Simulation summary

Formula; System; Method; Remark; Result
cubic Y₂O₃; substitutional vanadium impurity at the yttrium site, on the 24d site with 6 O neighbours at a mean 2.28 Å; HSE06 hybrid DFT; this charge state isn't settled; "distance from the V atom to its nearest neighbour, O (charge +3) 1.73 Å; displacement of the V atom from the lattice site (charge +3) 0.23 Å"
sinoite (Si₂ON₂); substitutional vanadium impurity at the silicon site; DD-RSH-CAM; -; "distance from the V atom to its nearest neighbour, O (charge +1) 1.70 Å; displacement of the V atom from the lattice site (charge +1) 0.03 Å; distance from the V atom to its nearest neighbour, O (charge 0) 1.74 Å; displacement of the V atom from the lattice site (charge 0) 0.09 Å; distance from the V atom to its nearest neighbour, O (charge -1) 1.80 Å; displacement of the V atom from the lattice site (charge -1) 0.17 Å"
alpha-Al₂O₃; substitutional vanadium impurity at the aluminum site; DD-RSH-CAM; -; "distance from the V atom to its nearest neighbour, O (charge +2) 1.74 Å; displacement of the V atom from the lattice site (charge +2) 0.02 Å; distance from the V atom to its nearest neighbour, O (charge +1) 1.79 Å; displacement of the V atom from the lattice site (charge +1) 0.04 Å; distance from the V atom to its nearest neighbour, O (charge 0) 1.94 Å; displacement of the V atom from the lattice site (charge 0) 0.02 Å"
vanadium on W's site beside O on Se's site in free-standing monolayer 2H-WSe2; -; HSE06 hybrid DFT; such sites, shapes and spins missed their lab check; "distance from the V atom to its nearest neighbour, O (charge 0) 1.97 Å; Bader charge of the V atom (charge 0) 1.41 e; distance from the O atom to its nearest neighbour, V (charge 0) 1.97 Å; Bader charge of the O atom (charge 0) -1.18 e; net spin moment (charge -1) 0.0 μB; distance from the V atom to its nearest neighbour, O (charge -1) 2.00 Å"